Computed values

formula & space group & system & functional & remark & photoluminescence peak energy for radiative recombination of a valence-band hole with the defect in charge state +1 [eV] \\
\hline
NiAs-type BaO & P63/mmc & O vacancy & r²SCAN with HSE06 band edges & further charges may be stable & 1.69 \\